DFT results

With DFT (PBEsol), we obtain for dolomite MgCaC₂O₆ (at 6 GPa) a mean electron mass of 2.03 m_e.